First-principles data

ZnSe2O5 [Pbcn] / r²SCAN+rVV10 / shear elastic modulus 33 GPa / Young modulus 86 GPa
Ti3CN [P3112] / r²SCAN / shear elastic modulus 129 GPa / Young modulus 317 GPa
YRu2Si2 [I4/mmm] / r²SCAN / shear elastic modulus 88 GPa / Young modulus 223 GPa
Bi2GeTeO8 [C2] / r²SCAN / shear elastic modulus 56 GPa / Young modulus 146 GPa
CsWS3 [Immm] / r²SCAN+rVV10 / shear elastic modulus 6 GPa / Young modulus 16 GPa
HfAl4C4 [P-3m1] / r²SCAN / shear elastic modulus 135 GPa / Young modulus 328 GPa
GeTeO5 [P21/c] / r²SCAN / shear elastic modulus 93 GPa / Young modulus 229 GPa
Mg2FeIr5B2 [P4/mbm] / r²SCAN / shear elastic modulus 122 GPa / Young modulus 313 GPa
Lu2Mg3O6 [Fddd] / r²SCAN / shear elastic modulus 82 GPa / Young modulus 203 GPa
Al5SbSi2Te4 [C2/m] / r²SCAN+D4 / shear elastic modulus 18 GPa / Young modulus 45 GPa
Rb3Rh9In3Sn8 [P-6m2] / r²SCAN+rVV10 / shear elastic modulus 16 GPa / Young modulus 40 GPa
monoclinic GaTe / r²SCAN+rVV10 / shear elastic modulus 15 GPa / Young modulus 37 GPa
Cd14AuScZr2Ti14O48 [R3] / r²SCAN / shear elastic modulus 51 GPa / Young modulus 139 GPa
Ni5Ge2Bi [P63/mmc] / r²SCAN+rVV10 / shear elastic modulus 50 GPa / Young modulus 135 GPa
Y2MgB4O10 [P21/c] / r²SCAN / shear elastic modulus 127 GPa / Young modulus 314 GPa
Y8HfN8F2 [R-3m] / r²SCAN+rVV10 / shear elastic modulus 103 GPa / Young modulus 250 GPa
Dy2O3 [R-3m], spin polarisation off / r²SCAN / shear elastic modulus 33.3 GPa / Young modulus 92.8 GPa; vs experimental value: Dy2O3 (Ia-3): Young's modulus = 170.5 GPa (ceramic, pore-free); Dy2O3 (Mn2O3 type, Ia-3): shear modulus = 64.4 GPa (polycrystal, 298 K, resonance)
Th35N36 [P4/mmm] / r²SCAN / shear elastic modulus 84 GPa / Young modulus 219 GPa
Mg4Ag11Be [Cmcm] / r²SCAN / shear elastic modulus 28 GPa / Young modulus 77 GPa
Zr4Ge3Si4P [Amm2] / r²SCAN / shear elastic modulus 69 GPa / Young modulus 174 GPa
SrRu2Sb2 [I4/mmm] / r²SCAN / shear elastic modulus 47 GPa / Young modulus 120 GPa
Ru6PdPt6Au8 [C2/m] / r²SCAN / shear elastic modulus 48 GPa / Young modulus 135 GPa
La2ThO5 [R-3m] / r²SCAN / shear elastic modulus 60 GPa / Young modulus 156 GPa
Ba2Pt [P42/mnm] / r²SCAN / shear elastic modulus 11 GPa / Young modulus 29 GPa
TlSbO3 [Fd-3m] / r²SCAN+rVV10 / shear elastic modulus 77 GPa / Young modulus 194 GPa
FeCo2C [P-3m1] / r²SCAN / shear elastic modulus 74 GPa / Young modulus 198 GPa
Mg10Hg2B18O39 [Cm] / r²SCAN / shear elastic modulus 84 GPa / Young modulus 219 GPa
Mg2Ni6C [Fm-3m] / r²SCAN / shear elastic modulus 80 GPa / Young modulus 209 GPa
chalcopyrite In0.5Ga0.5P [I-42d] / r²SCAN / shear elastic modulus 44 GPa / Young modulus 112 GPa
V3AlC2 [P63/mmc] / r²SCAN / shear elastic modulus 163 GPa / Young modulus 389 GPa
K2TiO2(O2) [C2/c] / r²SCAN / shear elastic modulus 26 GPa / Young modulus 68 GPa
KGa2Mo6N9 [P-6m2] / r²SCAN / shear elastic modulus 145 GPa / Young modulus 362 GPa